Relaxed structures from a DFT study of cyclo[CH(SiI3)CHCHCHCH] adsorbed on Co/Si-terminated CoSi2(110)

They can include metastable forms and reference structures, such as a clean host or a free molecule. Learned potentials proposed many of the starting structures, and made any amorphous part.

A slab (C5Co30H5I3Si61), relaxed in rev-vdW-DF2 with the first 54 atoms held:
104
Lattice="11.3475 0 0 -3.7825 10.6985 0 0 0 27.5" pbc="T T F"
Co 0 0 6
Si 6.935 0.446 6
Si 9.456 1.337 6
Co 5.043 1.783 6
Si 0.63 2.229 6
Si 3.152 3.12 6
Co -1.261 3.566 6
Si 5.674 4.012 6
Si 8.195 4.904 6
Co 3.783 5.349 6
Si -0.63 5.795 6
Si 1.891 6.687 6
Co -2.522 7.132 6
Si 4.413 7.578 6
Si 6.935 8.47 6
Co 2.522 8.915 6
Si -1.891 9.361 6
Si 0.63 10.253 6
Si 1.261 0.446 7.891
Co 8.195 0.892 7.891
Si 3.783 1.337 7.891
Si 6.304 2.229 7.891
Co 1.891 2.675 7.891
Si 8.826 3.12 7.891
Si 0 4.012 7.891
Co 6.935 4.458 7.891
Si 2.522 4.904 7.891
Si 5.043 5.795 7.891
Co 0.63 6.241 7.891
Si 7.565 6.687 7.891
Si -1.261 7.578 7.891
Co 5.674 8.024 7.891
Si 1.261 8.47 7.891
Si 3.782 9.361 7.891
Co -0.63 9.807 7.891
Si 6.304 10.253 7.891
Co 0 0 9.783
Si 6.935 0.446 9.783
Si 9.456 1.337 9.783
Co 5.043 1.783 9.783
Si 0.63 2.229 9.783
Si 3.152 3.12 9.783
Co -1.261 3.566 9.783
Si 5.674 4.012 9.783
Si 8.195 4.904 9.783
Co 3.783 5.349 9.783
Si -0.63 5.795 9.783
Si 1.891 6.687 9.783
Co -2.522 7.132 9.783
Si 4.413 7.578 9.783
Si 6.935 8.47 9.783
Co 2.522 8.915 9.783
Si -1.891 9.361 9.783
Si 0.63 10.253 9.783
Si 1.267 0.492 11.648
Co 8.173 0.878 11.605
Co 1.929 2.689 11.586
Co 0.634 6.223 11.603
Si -1.22 7.585 11.648
Co -0.649 9.81 11.612
Si 3.801 1.323 11.678
Si 6.309 2.228 11.669
Si 8.839 3.079 11.691
Si 0.039 3.985 11.656
Si 2.551 4.92 11.727
Si 5.034 5.792 11.706
Si 1.239 8.467 11.682
Si 3.764 9.359 11.681
Si 6.288 10.286 11.683
Co 6.987 4.505 11.778
Si 7.678 6.729 11.838
Co 5.736 8.021 11.782
Si 5.573 3.937 13.428
Si 4.252 7.569 13.406
Co -0.042 0.237 13.513
Si 6.932 0.426 13.534
Co 5.054 1.752 13.54
Si 3.143 3.057 13.531
Co -1.141 3.363 13.525
Si -0.512 5.627 13.543
Si -1.915 9.575 13.533
Si 9.243 1.258 13.635
Si 8.382 4.881 13.597
Si 1.76 6.686 13.573
Si 7.062 8.615 13.589
Co 2.453 8.911 13.556
Si 0.533 10.233 13.568
Si 0.901 2.323 13.659
Co 3.744 5.342 13.661
Co -2.213 7.244 13.671
H 5.909 6.126 14.815
C 7.938 5.507 15.427
C 7.119 7.867 15.42
C 6.676 6.393 15.568
C -2.278 6.482 15.649
C -2.737 7.806 15.646
H 7.956 4.64 16.105
H -1.324 6.18 16.082
H -2.177 8.635 16.08
H 6.596 8.563 16.094
I 3.457 5.18 16.319
Si 5.68 6.063 17.174
I 5.186 8.078 18.51
I 6.653 4.354 18.66

A slab (C5Co30H5I3Si61), relaxed in rev-vdW-DF2 with the first 54 atoms held:
104
Lattice="11.3475 0 0 -3.7825 10.6985 0 0 0 27.5" pbc="T T F"
Co 0 0 6
Si 6.935 0.446 6
Si 9.456 1.337 6
Co 5.043 1.783 6
Si 0.63 2.229 6
Si 3.152 3.12 6
Co -1.261 3.566 6
Si 5.674 4.012 6
Si 8.195 4.904 6
Co 3.783 5.349 6
Si -0.63 5.795 6
Si 1.891 6.687 6
Co -2.522 7.132 6
Si 4.413 7.578 6
Si 6.935 8.47 6
Co 2.522 8.915 6
Si -1.891 9.361 6
Si 0.63 10.253 6
Si 1.261 0.446 7.891
Co 8.195 0.892 7.891
Si 3.783 1.337 7.891
Si 6.304 2.229 7.891
Co 1.891 2.675 7.891
Si 8.826 3.12 7.891
Si 0 4.012 7.891
Co 6.935 4.458 7.891
Si 2.522 4.904 7.891
Si 5.043 5.795 7.891
Co 0.63 6.241 7.891
Si 7.565 6.687 7.891
Si -1.261 7.578 7.891
Co 5.674 8.024 7.891
Si 1.261 8.47 7.891
Si 3.782 9.361 7.891
Co -0.63 9.807 7.891
Si 6.304 10.253 7.891
Co 0 0 9.783
Si 6.935 0.446 9.783
Si 9.456 1.337 9.783
Co 5.043 1.783 9.783
Si 0.63 2.229 9.783
Si 3.152 3.12 9.783
Co -1.261 3.566 9.783
Si 5.674 4.012 9.783
Si 8.195 4.904 9.783
Co 3.783 5.349 9.783
Si -0.63 5.795 9.783
Si 1.891 6.687 9.783
Co -2.522 7.132 9.783
Si 4.413 7.578 9.783
Si 6.935 8.47 9.783
Co 2.522 8.915 9.783
Si -1.891 9.361 9.783
Si 0.63 10.253 9.783
Co 8.169 0.895 11.602
Co 1.854 2.672 11.595
Co 6.977 4.459 11.596
Co 5.654 8.02 11.633
Si 3.811 9.375 11.621
Si 1.233 0.446 11.702
Si 3.771 1.396 11.694
Si 6.299 2.261 11.687
Si 8.848 3.104 11.716
Si 2.539 4.876 11.724
Si 5.083 5.778 11.668
Si 7.555 6.693 11.655
Si -1.241 7.596 11.69
Si 1.27 8.466 11.705
Co -0.61 9.84 11.686
Si 6.294 10.251 11.674
Si -0.045 3.99 11.781
Co 0.65 6.23 11.768
Si 9.315 1.196 13.545
Si 8.224 4.916 13.539
Co 3.957 5.146 13.524
Si 2.097 6.736 13.55
Co 8.773 7.147 13.489
Si 6.894 8.482 13.541
Co 2.636 9.024 13.457
Si -1.971 9.352 13.489
Si 0.759 10.394 13.468
Co 11.287 0.018 13.566
Si 6.896 0.59 13.603
Co 5.009 2.011 13.563
Si 0.686 2.216 13.563
Si 2.954 3.065 13.61
Si -0.696 5.736 13.565
Si 4.457 7.476 13.585
Co 10.009 3.384 13.657
Si 5.981 4.1 13.677
C 0.136 5.712 15.324
C 1.439 6.524 15.367
H 0.354 4.654 15.527
H 2.255 5.966 15.87
H -1.85 6.541 15.939
C 1.078 7.742 16.164
H 1.762 8.58 16.312
I 9.405 3.082 16.374
C -0.827 6.367 16.35
C -0.145 7.649 16.713
H -0.613 8.405 17.346
Si -1.123 5.096 17.722
I 0.989 4.517 18.845
I 8.483 5.771 19.323

A slab (C5Co30H5I3Si61), relaxed in rev-vdW-DF2 with the first 54 atoms held:
104
Lattice="11.3475 0 0 -3.7825 10.6985 0 0 0 27.5" pbc="T T F"
Co 0 0 6
Si 6.935 0.446 6
Si 9.456 1.337 6
Co 5.043 1.783 6
Si 0.63 2.229 6
Si 3.152 3.12 6
Co -1.261 3.566 6
Si 5.674 4.012 6
Si 8.195 4.904 6
Co 3.783 5.349 6
Si -0.63 5.795 6
Si 1.891 6.687 6
Co -2.522 7.132 6
Si 4.413 7.578 6
Si 6.935 8.47 6
Co 2.522 8.915 6
Si -1.891 9.361 6
Si 0.63 10.253 6
Si 1.261 0.446 7.891
Co 8.195 0.892 7.891
Si 3.783 1.337 7.891
Si 6.304 2.229 7.891
Co 1.891 2.675 7.891
Si 8.826 3.12 7.891
Si 0 4.012 7.891
Co 6.935 4.458 7.891
Si 2.522 4.904 7.891
Si 5.043 5.795 7.891
Co 0.63 6.241 7.891
Si 7.565 6.687 7.891
Si -1.261 7.578 7.891
Co 5.674 8.024 7.891
Si 1.261 8.47 7.891
Si 3.782 9.361 7.891
Co -0.63 9.807 7.891
Si 6.304 10.253 7.891
Co 0 0 9.783
Si 6.935 0.446 9.783
Si 9.456 1.337 9.783
Co 5.043 1.783 9.783
Si 0.63 2.229 9.783
Si 3.152 3.12 9.783
Co -1.261 3.566 9.783
Si 5.674 4.012 9.783
Si 8.195 4.904 9.783
Co 3.783 5.349 9.783
Si -0.63 5.795 9.783
Si 1.891 6.687 9.783
Co -2.522 7.132 9.783
Si 4.413 7.578 9.783
Si 6.935 8.47 9.783
Co 2.522 8.915 9.783
Si -1.891 9.361 9.783
Si 0.63 10.253 9.783
Si 1.302 0.43 11.641
Co 6.903 4.446 11.591
Co 0.653 6.257 11.589
Co 5.681 8.003 11.622
Co -0.614 9.78 11.632
Si 6.287 10.217 11.64
Co 8.218 0.921 11.744
Si 3.774 1.321 11.682
Si 6.277 2.236 11.698
Co 1.853 2.689 11.745
Si 8.825 3.175 11.742
Si -0.042 4.06 11.746
Si 2.528 4.934 11.696
Si 5.027 5.786 11.706
Si 7.576 6.667 11.68
Si -1.26 7.552 11.68
Si 1.298 8.471 11.712
Si 3.793 9.35 11.686
Co -3.755 10.621 13.405
Si 6.834 0.404 13.451
Si 3.24 3.183 13.46
Si 6.997 8.386 13.542
Si -1.898 9.253 13.525
Si 0.596 10.225 13.549
Si 9.529 1.406 13.552
Co 5.009 1.769 13.566
Si 0.527 2.236 13.552
Si 5.687 4.026 13.592
Si 7.952 4.888 13.569
Co 3.785 5.391 13.572
Si -0.44 5.939 13.577
Si 1.858 6.672 13.581
Co 8.873 6.986 13.566
Si 4.493 7.626 13.554
Co 2.555 8.898 13.581
Co 9.978 3.86 13.69
H -0.094 0.286 15.481
C 9.477 1.632 15.508
C 0.421 2.454 15.507
C 9.48 3.142 15.625
C -0.54 3.618 15.626
H 8.662 1.109 16.026
C -0.438 1.245 15.953
H 1.383 2.568 16.026
H 8.637 3.681 16.057
H -0.231 4.569 16.058
Si -0.267 0.775 17.784
I 2.099 0.159 18.107
I 5.86 9.498 18.116
I -0.909 2.582 19.325

A slab (C5Co30H5I3Si61), relaxed in rev-vdW-DF2 with the first 54 atoms held:
104
Lattice="11.3475 0 0 -3.7825 10.6985 0 0 0 27.5" pbc="T T F"
Co 0 0 6
Si 6.935 0.446 6
Si 9.456 1.337 6
Co 5.043 1.783 6
Si 0.63 2.229 6
Si 3.152 3.12 6
Co -1.261 3.566 6
Si 5.674 4.012 6
Si 8.195 4.904 6
Co 3.783 5.349 6
Si -0.63 5.795 6
Si 1.891 6.687 6
Co -2.522 7.132 6
Si 4.413 7.578 6
Si 6.935 8.47 6
Co 2.522 8.915 6
Si -1.891 9.361 6
Si 0.63 10.253 6
Si 1.261 0.446 7.891
Co 8.195 0.892 7.891
Si 3.783 1.337 7.891
Si 6.304 2.229 7.891
Co 1.891 2.675 7.891
Si 8.826 3.12 7.891
Si 0 4.012 7.891
Co 6.935 4.458 7.891
Si 2.522 4.904 7.891
Si 5.043 5.795 7.891
Co 0.63 6.241 7.891
Si 7.565 6.687 7.891
Si -1.261 7.578 7.891
Co 5.674 8.024 7.891
Si 1.261 8.47 7.891
Si 3.782 9.361 7.891
Co -0.63 9.807 7.891
Si 6.304 10.253 7.891
Co 0 0 9.783
Si 6.935 0.446 9.783
Si 9.456 1.337 9.783
Co 5.043 1.783 9.783
Si 0.63 2.229 9.783
Si 3.152 3.12 9.783
Co -1.261 3.566 9.783
Si 5.674 4.012 9.783
Si 8.195 4.904 9.783
Co 3.783 5.349 9.783
Si -0.63 5.795 9.783
Si 1.891 6.687 9.783
Co -2.522 7.132 9.783
Si 4.413 7.578 9.783
Si 6.935 8.47 9.783
Co 2.522 8.915 9.783
Si -1.891 9.361 9.783
Si 0.63 10.253 9.783
Co 8.199 0.873 11.603
Si 6.345 2.236 11.647
Co 6.917 4.46 11.611
Si 5.051 5.841 11.647
Co 0.608 6.227 11.605
Co 5.712 8.038 11.586
Si 1.252 0.443 11.707
Si 8.804 3.118 11.683
Si -0.018 4.009 11.682
Si 2.506 4.937 11.684
Si 7.583 6.672 11.678
Si -1.255 7.578 11.669
Si 1.274 8.428 11.691
Si 3.821 9.334 11.657
Si 6.334 10.27 11.728
Si 3.896 1.38 11.838
Co 1.954 2.672 11.782
Co -0.578 9.854 11.777
Si 0.47 2.22 13.407
Si -1.99 9.286 13.429
Si 7.053 0.277 13.543
Si 5.651 4.227 13.532
Co 3.741 5.589 13.512
Si -0.633 5.775 13.534
Co -2.511 7.101 13.54
Si 6.926 8.407 13.53
Co 2.642 8.711 13.524
Si 9.325 1.335 13.574
Si 3.281 3.269 13.589
Co 10.018 3.561 13.556
Si 8.097 4.883 13.57
Si 1.678 6.607 13.635
Si 0.816 10.229 13.599
Co 5.353 1.895 13.67
Si 4.684 7.674 13.66
Co 7.528 10.691 13.662
H 2.128 0.787 14.817
C 4.155 0.162 15.428
C 3.343 2.524 15.42
C 2.896 1.052 15.57
C 5.289 1.133 15.649
C 4.834 2.459 15.644
H 6.243 0.829 16.082
H 2.823 3.223 16.094
H 5.397 3.287 16.077
H 0.389 9.994 16.108
I 7.254 10.507 16.32
Si 1.898 0.728 17.175
I 1.367 2.752 18.482
I -0.892 9.75 18.686
